Calculated properties

Task: estimate the HSE result for LaTlSeTe (R3m).
Answer: cell volume per atom 35 A^3/atom

Q: What does PET-OMat-S (machine-learned potential) give for Ba₄ZnAg₂Al (Pmm2, No. 25)?
A: The cell volume per atom is 37 A^3/atom.